[optB86b-vdW] Ru2GeZn in P4/mmm: heat of formation = -0.09 eV atom⁻¹
[DFT (LDA)] A15 Mo3Sn in Pm-3n: volume = 16.1 Å3/atom
[r2SCAN+rVV10] ScTlSnBr6 in P312, +1.5% uniaxial strain parallel to [1-100]: volume = 34.8 Å3/atom
[DFT-PBEsol] pyrite-type plumbic oxide in Pa-3: calculated Eg = 0.00 eV; vs experiment: PbO2 (β, P42/mnm): optical gap = 1.7 eV
[DFT (LDA)] CaZn3Al4 in P4/mmm: heat of formation = -0.20 eV atom⁻¹
[DFT-PBEsol] Sr2SnSiGe in Pm: heat of formation = -0.56 eV atom⁻¹
[SOGGA] ordered Cs1.5Rb0.5PdH4 in P-4: average electronic part of the relative permittivity = 2.950, n∞ (orientational average) = 1.718, refractive index difference ne − no = 0.019
[PET-OMAD-S (machine-learned potential)] Ga4B3As7 in R3m: lowest zone-center optical phonon frequency (negative if imaginary) = 38.17 cm⁻¹, Tr(κL)/3 at 300 K = 24.53 W m-1 K-1, 300 K lattice thermal conductivity (LTC) transverse to the c axis = 28.34 W m-1 K-1, c-axis κ_lat at 300 K = 16.90 W m-1 K-1, average lattice thermal conductivity of the isotopically pure crystal at 300 K = 25.12 W m-1 K-1
[DFT-PBEsol] Sr2MnZnO2Te2 in Cm: isotropic aggregate VP = 3.974 km/s, transverse sound velocity vt of the polycrystalline aggregate = 2.143 km/s, elastic Debye temperature θD = 251.0 K
[DFT-PBEsol] W2Mo2Al3Pt in Cmm2: heat of formation = -0.15 eV atom⁻¹
[DFT-HSE06] VRuP in F-43m: calculated minimum direct band gap = 1.995 eV
[DFT-r2SCAN] TlGaF6 in R-3: calculated minimum direct band gap = 3.720 eV